A (110)-oriented surface of cubic Ta2MoCo (space group Fm-3m, no. 225) (film thickness 6.7 Å) was studied in DFT-PBE, where its DOS near EF (about ±0.2 eV) equals 1.010 states/eV per atom, its spin polarization near EF equals -0.51 % and its highest spin moment of any atom equals 1.110 μB.
A (11-20)-oriented surface of rhombohedral Au2In3Sn (space group R3m, no. 160) (film thickness 9.3 Å) was studied in DFT-PBE, where its DOS near EF (about ±0.2 eV) equals 0.464 states/eV per atom.
Within PBEsol+D3(BJ), Ag2CuSn (space group P21/m) is found to have a DOS near EF (about ±0.2 eV) of 0.264 states/eV per atom.
Within AM05, the (10-10) surface of MgIn5 (space group P-62m) (10.1 Å film) is found to have a DOS near EF (about ±0.2 eV) of 0.470 states/eV per atom.
The (100) surface of SrAg2Si2 (space group I4/mmm) (4.3 Å film) was studied in DFT (LDA) (remark: doubtful), where its DOS near EF (about ±0.2 eV) equals 0.658 states/eV per atom.
Within DFT-PBEsol, a (110)-oriented surface of B2 VFe (film thickness 6.0 Å) is found to have a DOS near EF (about ±0.2 eV) of 0.957 states/eV per atom and a spin polarization near EF of 1.59 %.
A (010)-oriented surface of monoclinic GeSiC (space group C2/m, no. 12) (film thickness 6.9 Å) was studied in DFT-PBE, where its DOS near EF (about ±0.2 eV) equals 0.259 states/eV per atom.
Within DFT-PBE, a (11-20)-oriented surface of L1₁-ordered PtCu (film thickness 5.5 Å) (remark: doubtful: the k-mesh, or the interpolation on it, may be too coarse) is found to have a DOS near EF (about ±0.2 eV) of 0.723 states/eV per atom.
Within DFT-r2SCAN, a (10-10)-oriented surface of α-hafnium (film thickness 21.9 Å) is found to have a DOS near EF (about ±0.2 eV) of 0.940 states/eV per atom.
Within DFT-PBE, a (0001)-oriented surface of hcp zinc (film thickness 16.2 Å) is found to have a DOS near EF (about ±0.2 eV) of 0.203 states/eV per atom.
CdI2-type platinum diselenide was studied in DFT-r2SCAN, where its DOS near EF (about ±0.2 eV) equals 0.194 states/eV per atom.
A (010)-oriented surface of monoclinic CaLaCu4Ge4 (space group C2/m, no. 12) (film thickness 6.3 Å) was studied in DFT-PBE, where its DOS near EF (about ±0.2 eV) equals 0.476 states/eV per atom.
The (010) surface of Ta2AsP (space group Imm2) (5.1 Å film) was studied in DFT-r2SCAN, where its DOS near EF (about ±0.2 eV) equals 0.746 states/eV per atom.
Within DFT-PBE, a (100)-oriented surface of orthorhombic TiGeSi (space group Fdd2, no. 43) (film thickness 4.9 Å) is found to have a DOS near EF (about ±0.2 eV) of 0.497 states/eV per atom.
The (110) surface of Pt2Mo-type VNi2 (space group Immm) (10.2 Å film) was studied in DFT-PBEsol, where its DOS near EF (about ±0.2 eV) equals 0.918 states/eV per atom.
Within DFT-r2SCAN, a (001)-oriented surface of orthorhombic HfTa2Si6 (space group C222, no. 21) (film thickness 6.6 Å) is found to have a DOS near EF (about ±0.2 eV) of 0.747 states/eV per atom.